First-principles data

Formula  Space group  Method  Remark  Alloy formation enthalpy from the P3m1 parent compounds Al2AsSb and Al2PSb [meV per atom]
trigonal Al6As2PSb3  P31m, trigonal  HSEsol  doubtful: it includes the strain energy of another functional's geometry  -1.100